Crystal & System & Functional & Remark & Result \\
\hline
Si vacancy with added 2 H near the interface of pseudomorphic Si0.75Ge0.25 on Si(001) & 3.4 Å deep in Si, measured from interface 1 & r2SCAN & one site in one model; this method missed its lab check & silicon-hydrogen bond length, charge state 0 1.478 Å; harmonic ν(Si-H) at charge state 0 2221 cm-1; anharmonic ν(Si-H), q = 0 2138 cm-1; harmonic ω(Si-D) at charge state 0 1598 cm-1; anharmonic Si–D stretching-mode wavenumber (q = 0) 1555 cm-1 \\
near-interface H-decorated O_C defect in the polar-face SiO2/4H-SiC stack & in the 4H-SiC, 4.2 Å away from interface 1 with SiO2, Si face (0001) & r2SCAN & one site in one model; this method missed its lab check & silicon-hydrogen bond length, charge state +1 1.455 Å; harmonic ν(Si-H) at charge state +1 2329 cm-1; anharmonic ν(Si-H), q = +1 2271 cm-1; harmonic ω(Si-D) at charge state +1 1676 cm-1; anharmonic Si–D stretching-mode wavenumber (q = +1) 1645 cm-1 \\